{"formula": "niobium trialuminide", "sg": "I4/mmm", "case": "D0₂₂, [101] uniaxial-stress tension (transverse and shear stresses zero)", "xc": "DFT-r2SCAN", "distance between the Nb-Al neighbours that the load stretches most (at 0% tensile strain) [Å]": 2.875, "distance between the Nb-Al neighbours that the load stretches most (at 1% tensile strain) [Å]": 2.902, "distance between the Nb-Al neighbours that the load stretches most (at 2.5% tensile strain) [Å]": 2.945, "distance between the Nb-Al neighbours that the load stretches most (at 5% tensile strain) [Å]": 3.019, "distance between the Nb-Al neighbours that the load stretches most (at 7.5% tensile strain) [Å]": 3.097, "distance between the Nb-Al neighbours that the load stretches most (at 10% tensile strain) [Å]": 3.180}